Calculations on Ca2CrO4 [I4/mmm] with SevenNet-l3i5 (machine-learned potential) yield a minimum optical phonon frequency ω_min at the Γ point (imaginary modes negative) of 86.21 cm-1.